Simulation summary

| Crystal | Space group | Case | Functional | Remark | Isotropic ⁶⁹Ga hyperfine coupling a [MHz] | Axial ⁶⁹Ga hyperfine coupling b (A∥ = a + 2b) [MHz] |
|---|---|---|---|---|---|---|
| wurtzite GaN | P63mc | As on N's site next to P on N's site, charge +1, spin 1/2, about C1 symmetry, nucleus: Ga with 3 N at 1.92 to 1.93 Å and 1 P at 2.28 Å, 5.04 Å from the atom with the most spin | DD-PBE0 on HSE06 geometries | the isotropic part lacks core polarization | 81.1 | 22.1 |
| β-Ga2O3 | C2/m | defect pair of a Li-for-Ga substitution and a Sn-for-Ga substitution, charge +1, spin 1, on the Ga site with 4 O at a mean 1.84 Å and the Ga site with 6 O at a mean 2.00 Å, about Cs symmetry, nucleus: Ga with 4 O at 1.82 to 1.86 Å, 3.31 Å from the atom with the most spin, mean of 2 alike | HSE06 | the isotropic part lacks core polarization | -7.06 | 0.27 |